## Mg2PbSnSe4 (space group P2/m)
DFT-PBEsol results
formation energy: -0.83 eV/atom

## Cu2InSn (space group Amm2)
DFT (r2SCAN) results
density: 8.409 g/cm³
mean distance to the nearest neighbour: 2.594 Å
lattice constant a: 4.085 Å
lattice constant b: 3.645 Å
lattice constant c: 9.565 Å
shortest distance from Sn to another atom: 2.690 Å

## HfZrZn12In2 (space group No. 139)
hybrid DFT (HSE06) results
formation energy: -0.04 eV/atom

## CdI2-type SiS2
r2SCAN+D3(BJ) results
electron effective mass: 0.38 m_e

## TiRu3Al5 (space group No. 44), at 2.5 GPa
DFT-PBEsol results
density of states within about 0.2 eV of the Fermi level: 0.433 states/eV per atom

## Nb5Mn4Ru (space group No. 123)
DFT-PBEsol results
calculated band gap: 0.00 eV

## Pd4Mg3Al (space group No. 123), P4/mmm order with 50% unlike pairs
mBEEF results
calculated band gap: 0.00 eV

## TaMoAuAl5 (space group No. 25), +1% biaxial strain in the (100) plane
vdW-DF-cx results
calculated band gap: 0.00 eV

## V3WSi2C6 (space group P3m1)
MACE-MPA-0 (machine-learned potential) results
lowest optical phonon at the zone centre (negative if imaginary): 55.13 cm⁻¹

## C3H20N4O10 (space group No. 42), at 2 GPa
rVV10 results
calculated smallest direct gap: 4.759 eV

## ScBi3V2O9 (space group C2/m)
DFT-PBEsol results
density of states within about 0.4 eV of the Fermi level: 0.434 states/eV per atom
spin polarisation near the Fermi level: 25.15 %
largest spin moment on one atom: 0.563 μB

## MnNi7 (space group No. 225), at 8 GPa
DFT (r2SCAN) results
volume: 10.4 Å³/atom